{"formula": "wurtzite SiC", "case": "+2.4% [1-100] uniaxial strain, lateral dimensions fixed", "xc": "SCAN+rVV10", "calculated band gap [eV]": 2.6, "expt.": "unstrained SiC (2H, P63mc): band gap 3.2 eV"}